Compound	Method	Remark	Result
interstitial hydrogen in amorphous indium silicon oxide (In:Si = 14:1)	HISS	a learned potential made the glass; not checked against measurements; some of its traps are shallow in r2SCAN, and may ionise in a larger cell	standard deviation of the (+1/-1) charge transition level over sites 0.27 eV; standard deviation of the (+1/-1) charge transition level over sites, after any downhill hop in each charge state 0.25 eV
interstitial H in amorphous In-Sn oxide (In:Sn = 1:1)	HISS	a learned potential made the glass; not checked against measurements; some of its traps are shallow in r2SCAN, and may ionise in a larger cell	standard deviation of the (+1/-1) charge transition level over sites 0.29 eV; standard deviation of the (+1/-1) charge transition level over sites, after any downhill hop in each charge state 0.30 eV
Cl-for-O substitution in amorphous In-Zn oxide with 1 In to every 1 Zn	DD-PBE0	a learned potential made the glass; not checked against measurements; some sites trap no further electrons; some of its traps are shallow in r2SCAN, and may ionise in a larger cell	standard deviation of the (+1/-1) charge transition level over sites 0.26 eV
O vacancy filled by one H in amorphous In-Al-Zn oxide, In:Al:Zn atomic ratio 3:1:2	HISS	a learned potential made the glass; not checked against measurements; some of its traps are shallow in r2SCAN, and may ionise in a larger cell; at some sites another trap is over 1 eV lower	standard deviation of the (+1/-1) charge transition level over sites 0.16 eV; standard deviation of the (+1/-1) charge transition level over sites, after any downhill hop in each charge state 0.20 eV
interstitial H in amorphous In-Sn oxide (In:Sn = 9:1)	HSE06 (relaxed in HSE06)	a learned potential made the glass; not checked against measurements; the RPA puts such levels lower in energy; some of its traps are shallow in r2SCAN, and may ionise in a larger cell	standard deviation of the (+1/-1) charge transition level over sites 0.28 eV; standard deviation of the (+1/-1) charge transition level over sites, after any downhill hop in each charge state 0.28 eV
interstitial hydrogen in amorphous indium scandium oxide (In:Sc = 5:1)	HSE06 (relaxed in HSE06)	a learned potential made the glass; not checked against measurements; the RPA puts such levels lower in energy	site-to-site standard deviation of the charge transition level ε(+1/-1) with the -1 state restricted to the hydride 0.17 eV
O vacancy in amorphous In-Ga-Sn-Zn oxide (In:Ga:Sn:Zn = 2:1:1:2)	HISS	a learned potential made the glass; not checked against measurements; some of its traps are shallow in r2SCAN, and may ionise in a larger cell	standard deviation of the (+2/0) charge transition level over sites 0.40 eV; standard deviation of the (+2/0) charge transition level over sites, after any downhill hop in each charge state 0.36 eV; σ[ε(+2/0)] over sites, both charges kept on one site 0.47 eV
N-for-O substitution in amorphous Ga-Zn oxide with 5 Ga to every 1 Zn	HISS	a learned potential made the glass; not checked against measurements, and a related check on crystals missed	standard deviation of the (+1/-1) charge transition level over sites 0.30 eV; SD over sites of the (+1/-1) CTL above the VBM 0.31 eV
O-vacancy defect in a-In-Sn-Zn-O of metal composition In:Sn:Zn = 4:1:1 (atomic)	HSE06	a learned potential made the glass; not checked against measurements; the RPA puts such levels lower in energy; some of its traps are shallow in r2SCAN, and may ionise in a larger cell; leaves out sites that trap nothing; at some sites another trap is over 1 eV lower	standard deviation of the (+2/0) charge transition level over sites 0.43 eV; standard deviation of the (+2/0) charge transition level over sites, after any downhill hop in each charge state 0.38 eV; σ[ε(+2/0)] over sites, both charges kept on one site 0.31 eV
an O vacancy in amorphous In-Ga-Zn oxide (In:Ga:Zn = 1:2:1)	HSE06 (relaxed in HSE06)	a learned potential made the glass; not checked against measurements; the RPA puts such levels lower in energy	standard deviation of the (+2/0) charge transition level over sites 0.41 eV; standard deviation of the (+2/0) charge transition level over sites, after any downhill hop in each charge state 0.30 eV
O vacancy in amorphous In–W–O with a cation ratio In:W of 5:1	HSE06	a learned potential made the glass; not checked against measurements; the RPA puts such levels lower in energy; single trapped electrons weren't searched, and may be lower in hybrids; leaves out sites that trap nothing; at some sites another trap is over 1 eV lower	standard deviation of the (+2/0) charge transition level over sites 0.49 eV; standard deviation of the (+2/0) charge transition level over sites, after any downhill hop in each charge state 0.47 eV; σ[ε(+2/0)] over sites, both charges kept on one site 0.48 eV
interstitial H in amorphous SnO2	HISS	a learned potential made the glass; not checked against measurements; some of its traps are shallow in r2SCAN, and may ionise in a larger cell	standard deviation of the (+1/-1) charge transition level over sites 0.30 eV; standard deviation of the (+1/-1) charge transition level over sites, after any downhill hop in each charge state 0.32 eV
substitutional F at the O site in a-InGaZnO with In:Ga:Zn = 3:1:2	HSE06 (relaxed in HSE06)	a learned potential made the glass; not checked against measurements; some sites trap no further electrons; some of its traps are shallow in r2SCAN, and may ionise in a larger cell	standard deviation of the (+1/-1) charge transition level over sites 0.39 eV